Calculated properties

According to PET-OMat-S (machine-learned potential), the tin germanide Sn5Ge3 in Cm, #8 (uniaxial strain ∥ [010]: +3%) has a volume of 32 Å³ per atom.